First-principles data

Task: estimate the rev-vdW-DF2 result for chlorine in-diffusion at Ru(0001) (1.7 Cl atoms/nm², from its most stable site on the surface to that 2.15 to 4.3 Å deep) (remark: not checked against measurements; rough, as the saddle is mainly a motion of other atoms; the saddle leads to a state with a displaced host atom).
Answer: zero-point correction to the barrier 0.02 eV